| compound | symmetry | functional | result |
|---|---|---|---|
| ErGaRh | Pnma | r²SCAN | ρ 10.27 g/cc; decomposition energy ΔE_d (compound minus competing phases) -52 meV per atom; DOS(E_F) 0.52 per eV per atom |
| MgO3V | Cmcm | r2SCAN+U | ΔH_f -2.75 eV/atom |